Compound, Space group, System, Theory, Remark, Result
HfNbC2, R-3m, +1% biaxial strain in the (11-20) plane, MGGAC, "doubtful: the average over energy may be far from the value at the Fermi level itself, and can even change the other way", average DOS within approximately ±0.2 eV of the Fermi level 0.306 states/eV per atom
Mg3Pt2PdGa3, P-62m, -, PET-MAD-S 1.6 (machine-learned potential), -, minimum optical phonon frequency ω_min at the Γ point (imaginary modes negative) 53.83 cm^-1